Calculated properties

r2SCAN meta-GGA gives the Cl_O–N_O center in cubic cuprous oxide (Cu2O) [Pn-3m] (charge 0, Cs symmetry) (remark: the structure may be metastable in r2SCAN) an average N–Cu bond length over 4 bonds to the defect N of 1.846 Å and a net integrated spin magnetization of 0 μB.

HSE06 hybrid DFT predicts that interstitial Co in rhombohedral LaAlO3 [R-3c] (remark: a lower state may be missing; less sure for a partly filled d or f shell; r2SCAN misplaces the host's 4f levels; the host's gap may be too narrow; this method missed its lab check) has a charge-state transition level (3+/2+) referenced to the VBM of 0.81 eV, a charge-state transition level (3+/2+) under the CBM of 4.67 eV, a charge-state transition level (2+/1+) referenced to the VBM of 2.18 eV, a charge-state transition level (2+/1+) under the CBM of 3.30 eV, a charge-state transition level (1+/0) referenced to the VBM of 4.22 eV and a charge-state transition level (1+/0) under the CBM of 1.26 eV.

a mean-field microkinetic model on optB88-vdW//rev-vdW-DF2 (worse than guessing on published processes) gives Nb(N(CH3)2)5/Si3H8 thermal ALD of NbSi2 on Si-terminated NbSi2(10-12) (doses: 10 Pa for 2 s then 100 Pa for 10 s, with 5 s purges) (remark: this model missed its lab check; growth from the precursor alone may be false; the model has no sink for the precursor's carbon, so any that stays limits growth; saturation is unsure, as dense layers rebuild the surface; no growth of NbSi2, with solid SiC favoured; that may be false, as this functional puts deposition too far uphill) a net Si GPC at 200 °C of 0.0054 atoms/nm².

r2SCAN+rVV10 gives antipolar Pbca-HfO2 with 6.25% of the host cations replaced by lutetium and 1.56% of the oxygen sites left vacant to compensate (clamped to the polar phase's (111) plane at -2% biaxial strain, in its own lowest orientation, one quasi-random Hf30Lu2O63 cell) a cell volume per cation of 32.44 Å3 and a mean biaxial stress (tension positive) of -8.3 GPa.

r2SCAN+rVV10 predicts that the etch step (*N)2(*NH)Ge(NH2) + HCl(g) → (*N)2(*NH)GeCl + NH3(g) (HCl replacing NH2; Ge in place of the reacting Si atom) on β-Si3N4(0001) (NH2: 6.0 nm⁻², NH: 6.0 nm⁻²) (1.50 nm² cell) (remark: this method missed its lab check on barriers; a higher saddle may lie on the way; the saddle covers only a later part of the step; the saddle covers only part of the step) has a reverse activation energy relative to the adsorbed products of 1.12 eV.

rev-vdW-DF2 gives splitting of Hf(NH)I* into HfI* + NH* on the mixed hafnium/nitrogen-terminated HfN(100) surface (remark: this method puts whole depositions too far uphill) a ΔE_rxn (species adsorbed separately) of 2.39 eV.

HSE06 hybrid DFT predicts that an N-vacancy–2F complex near the interface of a SiO2 overlayer on the polar Al0.25Ga0.75N faces (1.3 Å into the Al0.25Ga0.75N from interface 1, the metal face, (0001), of Al0.25Ga0.75N against SiO2) (remark: one site in one model; its depth differs with its charge) has a total spin magnetization in charge state -2 of 1 μB and a largest atomic Hirshfeld spin population, on Ga, charge state -2 of 0.45 μB.

r2SCAN ΔSCF predicts that a Zn atom (with a share of the trapped electrons; neighbours O at 1.90, 2.08 and 2.35 Å; nearest metal Ga at 2.42 Å; 2.07 Å from the defect) at an O vacancy holding one H (charge -1; as H on metal; the missing O was bonded to 1 In, 1 Ga and 2 Zn; nearest metals Ga at 2.0 Å, Zn at 2.1 Å, Zn at 2.1 Å, In at 2.5 Å and Ga at 3.3 Å) in amorphous indium gallium zinc oxide with an atomic ratio of In:Ga:Zn = 3:1:2 (remark: not checked against measurements; a learned potential made the glass; it may ionize in a larger cell; metals trap two of the electrons, and in HSE06 such forms are almost never as stable as charge +1; without the cell's charged background, about 0.2 eV higher per unit of positive charge) has a XPS chemical shift ΔE_b of the Zn 2p level relative to its mean in the defect-free film of -0.05 eV.

RPBE ΔSCF on r2SCAN+rVV10 geometries predicts that a C atom (bonded to 2 O and C) of intact adsorbed acetic acid on bare Cu(100) (coverage 0.99 per nm²) has a C 1s BE (vs. E_F, one-point calibration to experiment) of 287.60 eV.

r2SCAN+rVV10 predicts that EtSH adsorbed on Ge(110), with one H on each top Ge atom (coverage 0.74 per nm², intact) has a Bader net charge on the adsorbed molecule or its fragments of -0.01 e and a VL shift upon adsorption of 0.05 eV.

HISS + transition-state theory with a kT/h prefactor gives a Ge dangling bond (backed by two Si and one Ge) near the interface of SiO2 on relaxed Si0.5Ge0.5(001) (0.5 Å into the Si0.5Ge0.5 from interface 2, total charge 0, reaction: Ge• + NH3 → Ge-NH2 + H) (remark: one path at one site in one model; the bonds that change differ from those named; the released atom ends up bonded, not free; not checked against measurements) a base-10 logarithm of the reverse rate constant (s⁻¹) including zero-point energy at 125 °C of 6.2 and a base-10 logarithm of the reverse rate constant (s⁻¹) including zero-point energy at 400 °C of 9.1.

DD-r2SCAN gives C on Al's site next to Zn on Al's site in α-Al2O3 [R-3c] (in its lowest form at each charge) (remark: not checked against measurements) a ΔV_rel (q = +1, E_F = E_V) of 7.2 Å3 and a defect relaxation volume in charge state +1 at E_F = E_CBM of 15.2 Å3.

r2SCAN meta-GGA predicts that the La_Hf–W_Hf center in ordered Hf0.5Zr0.5O2 [Pc] (an ordered alloy, in its lowest form at each charge) (remark: not checked against measurements) has a ΔV_rel (q = +1, E_F = E_V) of 10.1 Å3, a defect relaxation volume in charge state +1 at E_F = E_CBM of 12.2 Å3, a biaxial strain coefficient of the formation energy ((001) plane, tensile strain positive) in charge state +1, Fermi energy at the valence-band maximum of -205 meV/% and a formation energy change per unit tensile strain under [100] uniaxial stress, q = +1, E_F at the valence band maximum of -87 meV/%.

r2SCAN with half a core hole predicts that an O atom (neighbours Ga at 1.85 Å (which has 4 O), Ga at 1.86 Å (4 O), Ga at 1.97 Å (5 O)) in amorphous indium gallium zinc oxide with an atomic ratio of In:Ga:Zn = 1:4:1 (defect-free, quenched sample 2, 1 eV broadening, energy scale calibrated to ZnO's measured peak) (remark: such values missed their lab check; a learned potential made the glass) has an O K-edge absorption onset at a cross section of 0.25 Mb of 532.44 eV, an O K-edge XAS centroid (528–548 eV) of 539.40 eV, a X-ray absorption peak energy E_p (O K edge, 1st of 3 peaks) of 535.1 eV, a photon energy of O K-edge absorption peak 2 of 3 of 539.0 eV and an energy position of peak 3 of 3 in the O K-edge absorption spectrum of 541.1 eV.

detailed balance with unit sticking on rev-vdW-DF2 predicts that Rh(100) with adsorbed HF (remark: this method missed its lab check on binding energies) has a log10 of the desorption rate constant in s⁻¹ at 200 °C of 11.4, a log10 of the desorption rate constant in s⁻¹ at 300 °C of 11.7 and a log10 of the desorption rate constant in s⁻¹ at 400 °C of 11.8.

r2SCAN meta-GGA gives an In atom (bonded to 6 O; 3.98 Å from the defect) at an O vacancy with one H 4.4 Å away (charge +1; as H on metal; the missing O was bonded to 1 In and 2 Ga; the metals nearest to the vacant site are Ga at 2.1 Å, Ga at 2.5 Å, In at 2.7 Å, In at 3.1 Å and Ga at 3.2 Å) in amorphous oxide of In and Ga in the atomic ratio 2:1 (remark: not checked against measurements; a learned potential made the glass; without the cell's charged background, about 0.2 eV higher per unit of positive charge; with the core hole its sign may differ) an initial-state chemical shift of the In 1s binding energy from its mean in the defect-free film of -0.01 eV and a change in the atom's initial-state In 1s binding energy on introducing the defect of 0.04 eV.

r2SCAN+rVV10 predicts that the reaction Y* + 3 F* + TMEDA(g) → Y vacancy + YF3(TMEDA)(g) (TMEDA = tetramethylethylenediamine) at a top Y atom (originally bonded to 3 O and 3 F) on fluorinated (111) surface of cubic bixbyite Y2O3, 3.1 F atoms/nm² (1.94 nm² cell) (remark: not checked against measurements) has a ΔE_rxn per atom removed (overall reaction) of 6.41 eV.

r2SCAN+rVV10 predicts that a C atom (bonded to 3 H and C) of intact adsorbed EtI on hydroxylated monoclinic ZrO2(-111), with 4.5 bridging OH per nm² (coverage 0.75 per nm²) has a shortest C–H bond length of 1.09 Å, a largest bond length d(C–H) of 1.10 Å, an internuclear distance of the carbon-carbon bond of 1.51 Å and a height h above the top non-H atom of the adsorbate-free slab of 2.4 Å.

TASK predicts that H_i near the m-ZrO2(001)/a-SiO2 interface (0.7 Å into the amorphous SiO2 from interface 1, bonded to 1 O at charge +1, bonded to 1 Si at charge -1) (remark: one site in one model; one charge is only metastable; its depth differs with its charge; the same calculation in HSE06 missed its lab check) has a thermodynamic transition level ε(+1/0) referenced to the valence band maximum of monoclinic ZrO2 of 5.66 eV.

r2SCAN molecular dynamics gives the recoil ejection of F from the surface of restructured form of amorphous HfO2 with F (kick along the outward normal to the F atom, which has 2 F-Hf bonds to the surface and lies 1.66 Å below the highest atom, 1.19 nm² cell at 0 K, one trajectory after a recoil of 10.02 eV) (remark: a learned potential made the glass) a strongest attractive force pulling the fluorine atom back towards the surface of 4.32 eV/Å, an outward z-displacement of F at max. force of 0.98 Å, an exit angle relative to the surface normal as the fluorine breaks free of 9 degrees, a lateral kinetic energy of the F atom as it clears the surface of 0.04 eV, a lattice kinetic energy as the departing F atom clears the slab of 0.97 eV and a maximum atomic displacement in the slab as the F atom clears the surface of 1.06 Å.

r2SCAN+rVV10 gives a lone Ni ad-atom on Zr(0001) (remark: this method missed its lab check on barriers; the adatom is metastable, as it's lower once it enters or rearranges the surface; the slab's magnetism may be an artefact) an E_a for hopping along the fast-diffusion direction of 0.209 eV.

PBEsol on HSE06 geometries gives the Mn_Ga–Va_Ga center in hexagonal gallium nitride (charge 0, spin 5/2, about Cs symmetry, nucleus: N with 1 Mn at 1.72 Å and 2 Ga at 1.95 Å, 1.72 Å from the atom with the most spin) (remark: may be spin-contaminated; not a gapped ground state in this method) an a_iso(¹⁴N) of -2.46 MHz, a dipolar hyperfine coupling T of ¹⁴N (A∥ = A_iso + 2T) of -0.87 MHz, a quadrupolar coupling constant C_Q for nitrogen-14 of -0.54 MHz and a Voronoi atomic spin population ρ of -0.077 electrons.

rev-vdW-DF2 on r2SCAN+rVV10 geometries gives one H2 molecule in Hf2Si2O5N2 (amorphous) (remark: not checked against measurements; a learned potential made the glass; in some cells what the saddle joins is unconfirmed, or the barrier is only a lower bound for its path) a median permeation activation energy E_P (5 cells, maximum along the most favorable pathway through the glass, measured from the free gas) of 1.08 eV and an activation energy for diffusion, from the most stable site to the top of the easiest path through the glass (median of 5 cells) of 1.10 eV.

r2SCAN meta-GGA predicts that F-43m SiGe containing 3.7×10²⁰ cm⁻³ of Pb_Si defects (1.56% of Si sites) (ordered alloy, periodic array of neutral dopants, at the undoped r2SCAN lattice) (remark: not checked against measurements) has a mean linear eigenstrain of the cell of 0.193 %, a fractional lattice constant change divided by dopant number density of 5.28 Å3 and a calculated bandgap shift caused solely by the dopants' lattice strain of 0.009 eV.